DFT results

| crystal | space group | functional | remark | energy of mixing from Cs2Li2HfSe4 and Rb2Li2HfSe4 in the C222 structure [meV/atom] |
|---|---|---|---|---|
| CsRbLi2HfSe4 | P2 | optB86b-vdW | doubtful: it includes the strain energy of another functional's geometry | 2.011 |